wurtzite ZnS (P63mc), Sb substituting for Zn, 5.56% Sb / DFT-LDA / net spin magnetization integrated over the cell: 0.969 Bohr magnetons / largest on-site spin moment: 0.591 Bohr magnetons
Nb2Co2GaBi (I-42d), neutral Nb-on-Ga antisite, 24-atom cell / GAM (remark: doubtful: the moment doesn't fit the electron count, so bands are partly filled on this k-mesh) / net spin magnetization integrated over the cell: 1.392 Bohr magnetons / largest on-site spin moment: 0.327 Bohr magnetons
Mg2 O8 Zr3 (C2/m, no. 12), vanadium atom occupying a Zr lattice site (site 2 of 2), 1 out of 6 / r²SCAN / net spin magnetization integrated over the cell: 1 Bohr magnetons / largest on-site spin moment: 0.839 Bohr magnetons
As2 B1 K3 (C2/c, no. 15), S atom occupying an As lattice site, 1 out of 8 / r²SCAN / net spin magnetization integrated over the cell: 1 Bohr magnetons / largest on-site spin moment: 0.221 Bohr magnetons